[r2SCAN meta-GGA] one added water molecule (whole or as two hydroxyls) in amorphous In2O3, Fermi level at the conduction band minimum, against water vapour (remark: a learned potential made the glass; not checked against measurements, and a related check on crystals missed; without dispersion): standard deviation over sites beside voids of the formation energy (charge 0, as two hydroxyls) = 0.27 eV, standard deviation over sites beside voids of the formation energy (charge 0, as a whole molecule) = 0.27 eV
[HSE06 hybrid DFT] molecular H2 interstitial defect in amorphous GaZnO (Ga/Zn = 2/1), Fermi level at the CBM, referenced to gas-phase H2 (remark: a learned potential made the glass; not checked against measurements): intact-H2 formation energy standard deviation (over sites next to voids, defect charge 0) = 0.10 eV
[DD-PBE0] molecular N2 interstitial defect in amorphous InZnO (In/Zn = 2/1), Fermi level at the CBM, referenced to gas-phase N2 (remark: a learned potential made the glass; not checked against measurements; without dispersion): standard deviation of the defect formation energy over void-adjacent sites (q = 0) = 0.38 eV
[HISS] molecular O2 interstitial defect in amorphous InZnO (In/Zn = 5/1), Fermi level at the CBM, referenced to gas-phase O2 (remark: a learned potential made the glass; not checked against measurements, and a related check on crystals missed; without dispersion): standard deviation of the defect formation energy over void-adjacent sites (q = 0) = 0.27 eV, standard deviation of the defect formation energy over void-adjacent sites (q = -1) = 0.41 eV, standard deviation of the defect formation energy over void-adjacent sites (q = -2) = 0.49 eV
[DD-PBE0] molecular N2 interstitial defect in amorphous InGaO (In/Ga = 2/1), Fermi level at the CBM, referenced to gas-phase N2 (remark: a learned potential made the glass; not checked against measurements; without dispersion): standard deviation of the defect formation energy over void-adjacent sites (q = 0) = 0.63 eV
[DD-PBE0] interstitial H2 molecule in amorphous In-Ga-Zn oxide (In:Ga:Zn = 2:1:3), Fermi level at the CBM, referenced to gas-phase H2 (remark: a learned potential made the glass; not checked against measurements): intact-H2 formation energy standard deviation (over sites next to voids, defect charge 0) = 0.16 eV
[HSE06 (relaxed in HSE06)] one added water molecule (whole or as two hydroxyls) in amorphous InGaZnO4 of low density (5.24 g/cm³), Fermi level at the conduction band minimum, against water vapour (remark: a learned potential made the glass; not checked against measurements, and a related check on crystals missed; without dispersion): standard deviation over sites beside voids of the formation energy (charge 0, as two hydroxyls) = 0.22 eV, standard deviation over sites beside voids of the formation energy (charge 0, as a whole molecule) = 0.24 eV
[HISS] an interstitial O2 molecule in amorphous In-Ga-Zn oxide (In:Ga:Zn = 5:1:3), Fermi level at the conduction band minimum, against O2 gas (remark: a learned potential made the glass; not checked against measurements, and a related check on crystals missed; without dispersion): standard deviation of the defect formation energy over void-adjacent sites (q = 0) = 0.59 eV, standard deviation of the defect formation energy over void-adjacent sites (q = -1) = 0.31 eV, standard deviation of the defect formation energy over void-adjacent sites (q = -2) = 0.23 eV
[DD-PBE0] an interstitial H2 molecule in amorphous In-Ga-Zn oxide (In:Ga:Zn = 2:1:2), Fermi level at the conduction band minimum, against H2 gas (remark: a learned potential made the glass; not checked against measurements): intact-H2 formation energy standard deviation (over sites next to voids, defect charge 0) = 0.11 eV
[r2SCAN meta-GGA] molecular N2 interstitial defect in amorphous InZnO (In/Zn = 1/3), Fermi level at the CBM, referenced to gas-phase N2 (remark: a learned potential made the glass; not checked against measurements; without dispersion): standard deviation of the defect formation energy over void-adjacent sites (q = 0) = 0.46 eV
[r2SCAN meta-GGA] one added water molecule (whole or as two hydroxyls) in amorphous In-Ga oxide (In:Ga = 3:1), Fermi level at the conduction band minimum, against water vapour (remark: a learned potential made the glass; not checked against measurements, and a related check on crystals missed; without dispersion): standard deviation over sites beside voids of the formation energy (charge 0, as two hydroxyls) = 0.39 eV, standard deviation over sites beside voids of the formation energy (charge 0, as a whole molecule) = 0.27 eV
[HSE06 (relaxed in HSE06)] one added water molecule (whole or as two hydroxyls) in amorphous In-Ga-Zn oxide (In:Ga:Zn = 1:1:2), Fermi level at the conduction band minimum, against water vapour (remark: a learned potential made the glass; not checked against measurements, and a related check on crystals missed; without dispersion): standard deviation over sites beside voids of the formation energy (charge 0, as two hydroxyls) = 0.33 eV, standard deviation over sites beside voids of the formation energy (charge 0, as a whole molecule) = 0.31 eV